* bare Ir(111), surface Ir atom (bonded to H and 9 Ir, and to Si of the adsorbate; 0.2 Å above the adsorbate-free surface's top heavy atom; one of 3 alike) beside reacted SiH3(NMe2) (split into C2H6NSi (on Ir) and 3 × H (on Ir)), coverage 0.98 per nm²: r²SCAN ΔSCF on r²SCAN+rVV10 geometries (remark: its lab check passed, but had no case like this; other products may be lower) Ir 4f7/2 core-level binding energy relative to EF (calibrated against one experimental peak) 60.79 eV, Ir 4f7/2 core-level shift with respect to the substrate line -0.02 eV, Ir 4f7/2 XPS shift due to initial-state effects, measured from the substrate's own peak -0.31 eV, final-state contribution to the Ir 4f7/2 core-level shift relative to the substrate peak 0.29 eV